Formula, Symmetry, Case, Functional, Adsorption energy of OCH3 by RPBE [eV]
Pd8InSb2(100), C2/m, slab: large, RPBE, 0.87